First-principles data

L11 NiCu, (11-20) facet, 7.4 Å thick film / PBEsol / DOS within ~0.2 eV of EF: 0.998 states/eV per atom
Cu3 In1 O2 [R-3m], (0001) facet, 16.2 Å thick film / PBEsol / DOS within ~0.2 eV of EF: 0.051 states/eV per atom
CrPtTe2 [P-3m1], (11-20) surface, 6.2 Å film / LDA / DOS within ~0.2 eV of EF: 0.687 states/eV per atom / maximum site-projected spin moment: 3.050 μ_B
Ga2 Li1 Sc2 [P4/mbm], (100) facet, 10.3 Å thick film / PBE / DOS within ~0.2 eV of EF: 0.999 states/eV per atom
Cu3Ti-type Cu3Sn, (100) facet, 4.3 Å thick film / PBEsol / DOS within ~0.2 eV of EF: 0.514 states/eV per atom
vanadium dioxide, film, in (100) orientation,, around 9 angstroms thick, outermost oxygen swapped out for sulfur / AM05 / DOS within ~0.2 eV of EF: 0.426 states/eV per atom / spin polarization around the Fermi energy: 71.98 % / maximum site-projected spin moment: 1.363 μ_B
tungsten digermanide [I4/mmm], (001) facet, 12.3 Å thick film / PBEsol / DOS within ~0.2 eV of EF: 0.699 states/eV per atom
C1 N1 Ti1 V1 [P4/mmm] / r2SCAN+rVV10 / DOS within ~0.2 eV of EF: 0.523 states/eV per atom / mean magnitude of the group velocity on the Fermi surface: 4.814 10⁵ m/s
Ni1 Pd1 Si2 [Pmn2_1], (100) facet, 5.1 Å thick film / r2SCAN+rVV10 / DOS within ~0.2 eV of EF: 0.351 states/eV per atom
C2 Hf1 Nb1 [Pmmn], (010) facet, 6.9 Å thick film / PBE / DOS within ~0.2 eV of EF: 0.311 states/eV per atom
fluorite-type lutetium dihydride [Fm-3m] / PBEsol / DOS within ~0.2 eV of EF: 0.196 states/eV per atom / mean magnitude of the group velocity on the Fermi surface: 7.111 10⁵ m/s
molybdenum phosphide [P-6m2], (11-20) facet, 11.2 Å thick film / PW91 / DOS within ~0.2 eV of EF: 0.727 states/eV per atom
Ba1 Ge1 Mn1 [P4/nmm], (100) facet, 9.9 Å thick film / LDA (remark: doubtful: this method may have relaxed the cell to another structure than the given one) / DOS within ~0.2 eV of EF: 0.954 states/eV per atom / spin polarization around the Fermi energy: 19.39 % / maximum site-projected spin moment: 1.389 μ_B
Fe1 Mn1 Ni2 [I-4m2], (100) facet, 7.1 Å thick film / PBE / DOS within ~0.2 eV of EF: 1.008 states/eV per atom / maximum site-projected spin moment: 3.846 μ_B
Al1 Sc3 [P6_3/mmc], (0001) facet, 5.0 Å thick film / LDA / DOS within ~0.2 eV of EF: 1.846 states/eV per atom
ordered In0.5Ga0.5P0.5Sb0.5 [P3m1] / r²SCAN / DOS within ~0.2 eV of EF: 0.132 states/eV per atom
Nb1 Si4 W1 [C2/m] / rSCAN / DOS within ~0.2 eV of EF: 0.249 states/eV per atom
Si1 V1 [Amm2], (010) facet, 7.5 Å thick film / revPBE / DOS within ~0.2 eV of EF: 0.698 states/eV per atom
Cd1 Hf1 [P4/nmm], (110) facet, 6.4 Å thick film / PBEsol (remark: doubtful) / DOS within ~0.2 eV of EF: 1.171 states/eV per atom
ordered Si0.5Ge0.25Sn0.25 [P3m1] / PBEsol / DOS within ~0.2 eV of EF: 0.120 states/eV per atom
Nb1 O4 Ti1 [Imm2], (100) facet, 5.9 Å thick film / LDA (remark: doubtful: the average over energy may be far from the value at the Fermi level itself, and can even change the other way) / DOS within ~0.2 eV of EF: 0.559 states/eV per atom
MnRhP4 [P2/m], (110) surface, 9.7 Å film / LDA / DOS within ~0.2 eV of EF: 0.528 states/eV per atom / spin polarization around the Fermi energy: -12.21 % / maximum site-projected spin moment: 0.397 μ_B
Mn1 Na1 P1 [P4/nmm], (100) facet, 9.4 Å thick film / LDA / DOS within ~0.2 eV of EF: 0.576 states/eV per atom / spin polarization around the Fermi energy: -44.41 % / maximum site-projected spin moment: 2.810 μ_B
ordered Hf0.5Ti0.5Si [Pmc2_1], (010) facet, 10.3 Å thick film / PBE / DOS within ~0.2 eV of EF: 0.711 states/eV per atom